Simulation summary

We ran r²SCAN on Al3Li3SiO8 in R-3m and found that its distance to the next valence band is 0.14 eV.

When V2AgNaO4F4 in P2/c is calculated with r²SCAN, the distance to the next valence band is 0.00 eV.